| formula | system | method | remark | result |
|---|---|---|---|---|
| an O vacancy with added H near the interface of amorphous Al2O3 on bixbyite In2O3(001) | 2.4 Å into the bixbyite In2O3 from interface 1 | r2SCAN | one site in one model; the passivant doesn't stay bonded at the defect; its depth differs with its charge; not checked against measurements | passivation energy E_pass relative to H2 molecules at E_F = E_VBM + E_g/2 of bixbyite In2O3 (< 0 if exothermic) -1.09 eV |
| threefold-coordinated Ge defect (bonded to three Ge) to which H is added, near the interface of Al2O3 on (001)-oriented Ge | 0.5 Å inside the Ge from interface 2, where its bottom (001) surface meets Al2O3 | HSE06 | one site in one model; a lower structure may be missing; not checked against measurements | passivation energy relative to H2 molecules (negative if exothermic) with the Fermi level at Ge midgap -0.45 eV |
| complex of added H and an O dangling bond (two Hf nearest neighbors) in the vicinity of the a-HfO2/single-layer WSe2 interface | 1.6 Å into the a-HfO2 from interface 1 | r2SCAN+rVV10 | one site in one model; a lower structure may be missing; not checked against measurements | passivation reaction energy (negative if exothermic) exchanging atoms with H2 molecules (Fermi level at mid-gap of monolayer WSe2) -0.92 eV |
| missing O atom with H added, near the boundary of amorphous Al2O3 on amorphous InGaZn4O7 | 6.4 Å into the a-InGaZn4O7 from interface 1 | r2SCAN | one site in one model; a lower structure may be missing; the passivant doesn't stay bonded at the defect; includes a wider rearrangement of the stack; not checked against measurements | ΔE of the passivation reaction with H2 molecules as reference, E_F = midgap of a-InGaZn4O7 (ΔE < 0 exothermic) -1.37 eV |
| Sn_Ga with added H near the a-HfO2/a-InGa3Zn2O8 interface | 6.3 Å into the a-InGa3Zn2O8 from interface 1 | r2SCAN | one site in one model; not checked against measurements | ΔE of the passivation reaction with H2 molecules as reference, E_F = midgap of a-InGa3Zn2O8 (ΔE < 0 exothermic) -1.43 eV |
| Si vacancy with added 2 H near the interface of SiO2 on Si(001) (model 3) | 3.4 Å deep in Si, measured from interface 1 | HISS | one site in one model; a nearby site is lower; a lower state of another sort isn't counted; includes a wider rearrangement of the stack; not checked against measurements | passivation energy relative to H2 molecules (negative if exothermic) with the Fermi level at Si midgap -1.56 eV |
| Ge dangling bond (backed by three Si) with added H near the interface of SiO2 on relaxed Si0.75Ge0.25(001) | 0.6 angstroms inside the Si0.75Ge0.25 from interface 2 | HISS | one site in one model; a lower structure may be missing; the same calculation in HSE06 missed its lab check | E_pass (vs. H2 molecules, E_F at Si0.75Ge0.25 midgap, exothermic if negative) -1.10 eV |
| an O vacancy with added 2 H near the interface of amorphous SiO2 on amorphous InGaZnO4 | 0.3 Å into the amorphous SiO2 from interface 1 | r2SCAN | one site in one model; a nearby site is lower; a lower state of another sort isn't counted; not checked against measurements | ΔE of the passivation reaction with H2 molecules as reference, E_F = midgap of a-InGaZnO4 (ΔE < 0 exothermic) -2.07 eV |
| an O vacancy with added 2 H near the interface of amorphous Al2O3 on amorphous InGa3Zn2O8 | 1.1 Å into the amorphous InGa3Zn2O8 from interface 1 | HISS | one site in one model; a lower structure may be missing; the passivant doesn't stay bonded at the defect; includes a wider rearrangement of the stack; not checked against measurements | ΔE of the passivation reaction with H2 molecules as reference, E_F = midgap of a-InGa3Zn2O8 (ΔE < 0 exothermic) -2.77 eV |
| Sn_In with added H near the a-HfO2/a-In3GaZn2O8 interface | 3.1 Å into the a-In3GaZn2O8 from interface 1 | HISS | one site in one model; not checked against measurements | ΔE of the passivation reaction with H2 molecules as reference, E_F = midgap of a-In3GaZn2O8 (ΔE < 0 exothermic) -1.49 eV |
| an N dangling bond (backed by three Ga) with added H near the interface of SiO2 on the polar faces of GaN | 1.1 Å into the GaN from interface 2, the N face, (000-1), of GaN against SiO2 | r2SCAN | one site in one model; a lower structure may be missing; not checked against measurements | E_pass (vs. H2 molecules, E_F at GaN midgap, exothermic if negative) -2.51 eV |
| Sn_Ga with added H near the a-HfO2/a-InGaZnO4 interface | 2.9 Å into the a-InGaZnO4 from interface 1 | r2SCAN | one site in one model; not checked against measurements | ΔE of the passivation reaction with H2 molecules as reference, E_F = midgap of a-InGaZnO4 (ΔE < 0 exothermic) -1.54 eV |
| Al_In with added H near the a-HfO2/a-In2O3 interface | 3.0 Å into the a-In2O3 from interface 1 | HISS | one site in one model; not checked against measurements | ΔE of the passivation reaction with H2 molecules as reference, E_F = midgap of a-In2O3 (ΔE < 0 exothermic) -2.48 eV |
| missing O atom with 2 H atoms added, near the boundary of amorphous Al2O3 on amorphous SiO2 | 2.1 Å into the a-Al2O3 from interface 1 | HISS | one site in one model; an unsure charge correction; a lower structure may be missing; not checked against measurements | ΔE of the passivation reaction with H2 molecules as reference, E_F = midgap of a-Al2O3 (ΔE < 0 exothermic) 0.37 eV |
| missing O atom with H added, near the boundary of amorphous Al2O3 on amorphous In3GaZn2O8 | 6.7 Å into the a-In3GaZn2O8 from interface 2 | HISS | one site in one model; the defect moves or rebonds away from this site; a lower structure may be missing; the passivant doesn't stay bonded at the defect; includes a wider rearrangement of the stack; not checked against measurements | ΔE of the passivation reaction with H2 molecules as reference, E_F = midgap of a-In3GaZn2O8 (ΔE < 0 exothermic) -1.69 eV |
| complex of added H and an O dangling bond (two Al nearest neighbors) in the vicinity of the a-Al2O3/single-layer MoS2 interface | 2.1 Å into the a-Al2O3 from interface 2 | HISS | one site in one model; a lower structure may be missing; not checked against measurements | passivation reaction energy (negative if exothermic) exchanging atoms with H2 molecules (Fermi level at mid-gap of monolayer MoS2) -2.54 eV |
| nitrogen dangling bond (two silicon neighbors) with added hydrogen close to the interface between Si3N4 and (001) silicon | 1.4 Å into the a-Si3N4 from interface 2 | HSE06 | one site in one model; a lower structure may be missing; not checked against measurements | passivation energy relative to H2 molecules (negative if exothermic) with the Fermi level at Si midgap -1.68 eV |
| N_O with added H near the a-HfO2/a-InGaZn4O7 interface | 2.7 Å into the a-InGaZn4O7 from interface 1 | HSE06 | one site in one model; includes a wider rearrangement of the stack; the passivant doesn't stay bonded at the defect; not checked against measurements | ΔE of the passivation reaction with H2 molecules as reference, E_F = midgap of a-InGaZn4O7 (ΔE < 0 exothermic) -1.93 eV |
| near-interface Si dangling bond (three Si–C back bonds) in SiO2/4H-SiC(1-100) after H addition | 0.3 Å on the 4H-SiC side of interface 1 | HISS | one site in one model; a lower structure may be missing; the same calculation in HSE06 missed its lab check | reaction energy ΔE for passivation with H2 molecules as the atom reservoir (ΔE < 0 if exothermic, E_F at midgap in 4H-SiC) -1.64 eV |
| Ga dangling bond (backed by three N) with added H near the interface of Al2O3 on Al0.25Ga0.75N(0001) | 0.8 Å from the Al2O3/Ga-face Al0.25Ga0.75N(0001) interface (interface 1), on the Al0.25Ga0.75N side | r2SCAN | one site in one model; a lower structure may be missing; not checked against measurements | E_pass (vs. H2 molecules, E_F at Al0.25Ga0.75N midgap, exothermic if negative) -0.07 eV |
| missing O atom with 2 H atoms added, near the boundary of amorphous Al2O3 on amorphous InGaZnO4 | 2.0 Å into the a-Al2O3 from interface 2 | HISS | one site in one model; a lower structure may be missing; the passivant doesn't stay bonded at the defect; includes a wider rearrangement of the stack; an unsure charge correction; its depth differs with its charge; not checked against measurements | ΔE of the passivation reaction with H2 molecules as reference, E_F = midgap of a-InGaZnO4 (ΔE < 0 exothermic) -3.29 eV |
| Si dangling bond (backed by two Si and one Ge) with added H near the interface of HfO2/SiO2 on Si0.5Ge0.5(001) strained to Si | 0.6 Å into the Si0.5Ge0.5 from interface 4, lower (001) face of Si0.5Ge0.5 against SiO2 | HSE06 | one site in one model; a lower structure may be missing; this method missed its lab check | E_pass (vs. H2 molecules, E_F at Si0.5Ge0.5 midgap, exothermic if negative) -0.96 eV |
| Ga dangling bond (backed by two As and one O) with added H near the interface of Al2O3 on Ga-terminated GaAs(001) | in GaAs, 0.5 Å from the lower cation-terminated GaAs(001)/Al2O3 interface (no. 2) | HISS | one site in one model; a lower structure may be missing; not checked against measurements | E_pass (vs. H2 molecules, E_F at GaAs midgap, exothermic if negative) -0.84 eV |
| O vacancy with added 2 H near the interface of orthorhombic Hf0.5Zr0.5O2(100) on amorphous SiO2 | orthorhombic Hf0.5Zr0.5O2 side, distance to interface 1 = 0.7 Å | HSE06 | one site in one model; not checked against measurements | passivation reaction energy (negative if exothermic) exchanging atoms with H2 molecules (Fermi level at mid-gap of orthorhombic Hf0.5Zr0.5O2) -0.64 eV |